Simulation summary

| formula | case | theory | remark | result |
|---|---|---|---|---|
| amorphous indium gallium oxide with an atomic In:Ga ratio of 1:5 | Ga atom (bonded to 5 O at 1.84 to 2.28 Å), defect-free, quenched sample 2 | LAK on r2SCAN geometries | such values missed their lab check; a learned potential made the glass | gallium-71 quadrupolar coupling C_Q 19.7 MHz |
| amorphous indium gallium zinc oxide with an atomic ratio of In:Ga:Zn = 2:1:2 | Ga atom (bonded to 5 O; to 4 O without the defect; 3.66 Å from the defect) at an O vacancy (charge +2; the missing O was bonded to 2 In, 1 Ga and 1 Zn; nearest metals Zn at 1.9 Å, Ga at 2.0 Å, In at 2.4 Å, In at 2.6 Å and Ga at 3.3 Å) | LAK on r2SCAN geometries | such values missed their lab check; a learned potential made the glass | gallium-71 quadrupolar coupling C_Q -19.6 MHz |
| amorphous Ga-Zn oxide (Ga:Zn = 1:1) | Ga atom (bonded to 4 O at 1.78 to 1.89 Å), defect-free, quenched sample 1 | HSE06 on r2SCAN geometries | such values missed their lab check; a learned potential made the glass | gallium-71 quadrupolar coupling C_Q -21.7 MHz |
| a-InGaZnO4 | Ga atom (bonded to 4 O at 1.82 to 1.92 Å), defect-free, quenched sample 3 | LAK on r2SCAN geometries | such values missed their lab check; a learned potential made the glass | gallium-71 quadrupolar coupling C_Q 24.9 MHz |
| amorphous In-Ga-Zn oxide (In:Ga:Zn = 4:1:1) | Ga atom (bonded to 5 O at 1.90 to 2.00 Å), defect-free, quenched sample 3 | r2SCAN | such values missed their lab check; a learned potential made the glass | gallium-71 quadrupolar coupling C_Q 11.2 MHz; electric field gradient asymmetry parameter 0.68 |
| amorphous indium gallium zinc oxide with an atomic ratio of In:Ga:Zn = 4:2:3 | Ga atom (bonded to 4 O; to 5 O without the defect; 2.05 Å from the defect) at an O vacancy (charge +2; the missing O was bonded to 2 In, 1 Ga and 1 Zn; nearest metals Ga at 2.0 Å, In at 2.1 Å, In at 2.5 Å, Zn at 2.6 Å and Zn at 3.2 Å) | LAK on r2SCAN geometries | such values missed their lab check; a learned potential made the glass | gallium-71 quadrupolar coupling C_Q 15.4 MHz |
| amorphous indium gallium zinc oxide with an atomic ratio of In:Ga:Zn = 1:2:1 | Ga atom (bonded to 5 O; 3.38 Å from the defect) at interstitial H (charge -1; as a hydroxyl; nearest metals Ga at 2.5 Å, Ga at 2.6 Å, Ga at 2.6 Å, In at 2.7 Å and Ga at 3.4 Å) | r2SCAN | such values missed their lab check; a learned potential made the glass; metals trap two of the electrons, and in HSE06 such forms are almost never as stable as charge +1; includes a lasting rearrangement of the glass | gallium-71 quadrupolar coupling C_Q 8.5 MHz; electric field gradient asymmetry parameter 0.35 |
| a-Ga2O3 | Ga atom (bonded to 5 O; 2.97 Å from the defect) at interstitial H (charge -1; as H on metal; nearest metals Ga at 1.5 Å, Ga at 2.9 Å, Ga at 2.9 Å, Ga at 3.0 Å and Ga at 3.0 Å) | r2SCAN | such values missed their lab check; a learned potential made the glass; usually not the lowest form at this charge; includes a lasting rearrangement of the glass | gallium-71 quadrupolar coupling C_Q 17.3 MHz; electric field gradient asymmetry parameter 0.66 |